WC gives a sheet of TiPtS2Se2 (remark: doubtful) an ionization energy of 5.34 eV. DFT-PBEsol gives a free-standing 2D crystal of BiCl3 (+2.4% biaxial strain in its plane) an ionization energy of 7.71 eV. PW91 predicts that a sheet of WMoS2Se2 (+2.25% biaxial strain in its plane) has an ionization energy of 5.50 eV. DFT-PBE gives a sheet of Tl2Ga2SSe3 (remark: doubtful) an ionization energy of 6.32 eV.